First-principles data

monoclinic PtPdV6Ge4 (#6); r²SCAN; mean interatomic distance between germanium and its 10 nearest neighbouring atoms 2.642 angstrom
VMoSiGe3 (Cm); r²SCAN; mean interatomic distance between germanium and its 10 nearest neighbouring atoms 2.682 angstrom; mean interatomic distance between silicon and its 10 nearest neighbouring atoms 2.672 angstrom
monoclinic Ti2TaSi4Ge2 (#5); r²SCAN; mean interatomic distance between germanium and its 10 nearest neighbouring atoms 2.709 angstrom; mean interatomic distance between silicon and its 10 nearest neighbouring atoms 2.700 angstrom
WSiGe (Amm2); r²SCAN; mean interatomic distance between germanium and its 10 nearest neighbouring atoms 2.694 angstrom